Computed values

hexagonal WReS2Te2 (space group P-6m2, #187) was studied in PBE+D3(BJ), where its volume per atom equals 20.8 Å³ per atom.
Within DFT (PBEsol), TiMn2 (space group P63/mmc) is found to have a N(E) within ~0.4 eV of EF of 1.281 states/eV per atom.
Within DFT (PBEsol), orthorhombic SnHfSi2O8 (space group Imm2, #44) is found to have a calculated bandgap energy of 2.84 eV.
Within DFT (PBEsol), cubic V2MoRu (space group Fm-3m, #225) (at 3 GPa) (remark: doubtful) is found to have an average vF of 3.166 10⁵ m/s.